DFT (r2SCAN) predicts that β-Ca2SiO4 [P21/c] (remark: with a line 94% as strong at 975 cm⁻¹) has a frequency of the most intense IR-active phonon from 770 to 1250 cm⁻¹ of 900 cm^-1.